Simulation summary

With MACE-MPA-0 (machine-learned potential), we obtain for mercury at the scandium position in Al$_2$ScN$_3$ [P6$_3$mc] (on 1 of 6 sublattice sites) a substitution energy of 6.12 eV.
With r²SCAN, we obtain for oxygen at the nitrogen position (site 1 of 3) in In$_2$Sc$_3$N$_5$ [C2/m] (on 1 of 15 sublattice sites) a substitution energy of -2.06 eV.
Calculations on Sn substituting for Pt in HfPtSe4 [P-3m1] (1 in 4) with r²SCAN+D3(BJ) yield a substitution energy of -0.09 eV.
Calculations on silicon at the nitrogen position (site 6 of 6) in Al$_5$InN$_6$ [P3m1] (on 1 of 24 sublattice sites) with PBEsol+D3 (remark: doubtful: it includes the strain energy of another functional's geometry) yield a substitution energy of 5.49 eV.
With PET-OMAD-S (machine-learned potential), we obtain for antimony at the germanium position in Ti$_2$SiGe [P2/m] ((001) biaxial strain ε$_∥$ = +1.5% (ordered-cell indexing), 1 of 6 sublattice sites) a substitution energy of 0.59 eV.
Calculations on yttrium at the hafnium position in HfSiC$_2$ [R3m] ((0001) biaxial strain ε$_∥$ = +2.25% (ordered-cell indexing), 1 of 7 sublattice sites) with LDA (remark: doubtful: it includes the strain energy of another functional's geometry) yield a substitution energy of 1.79 eV.
With LDA, we obtain for phosphorus at the tellurium position (6-fold site) in InSbSTe$_2$ [R3m] (on 1 of 14 sublattice sites) (remark: doubtful: it includes the strain energy of another functional's geometry) a substitution energy of 0.92 eV.
Calculations on bromine at the selenium position in HgCd$_2$SeTe$_2$ [P3m1] (on 1 of 4 sublattice sites) with GGA-PBEsol yield a substitution energy of 0.27 eV.
With r²SCAN, we obtain for germanium at the aluminum position (site 1 of 3) in Al$_3$InN$_4$ [P3m1] (on 1 of 12 sublattice sites) a substitution energy of 3.93 eV.
Calculations on lutetium at the scandium position in ScNaO$_2$ [I4$_1$/amd] (on 1 of 8 sublattice sites) with PET-OMat-S (machine-learned potential) yield a substitution energy of -0.37 eV.
Calculations on lead at the antimony position (site 1 of 2) in a sheet of Bi$_2$Sb$_2$S$_3$Te$_3$ (on 1 of 4 sublattice sites) with GGA-PBE yield a substitution energy of 0.13 eV.
Calculations on oxygen at the carbon position in B1 TaC (on 1 of 16 sublattice sites) with r²SCAN (remark: doubtful) yield a substitution energy of -2.42 eV.